{"compound": "third transition state in the aqueous cleavage of the Ge-O bond of Ge(OH)3-OSiH3 (a cluster model of SiGe's oxide) by acid hydrolysis with H3O⁺", "system": "1 further explicit water, etchant at 1 mol/L, associative path; at this point: Ge-O breaks and H transfer", "method": "B3LYP-D4/C-PCM", "Ge–O distance to the leaving group [Å]": 2.722, "magnitude of the imaginary wavenumber [1/cm]": 39}
{"compound": "transition state 2 for aqueous-phase rupture of the Ge–O bond by H₂O in a Ge(OH)₃-OGe(OH)₃ cluster representing GeO₂", "system": "1 further explicit water, in pure water, associative path; at this point: Ge-O breaks and 2 H transfers", "method": "B3LYP-D4/C-PCM", "Ge–O distance to the leaving group [Å]": 1.932, "magnitude of the imaginary wavenumber [1/cm]": 424}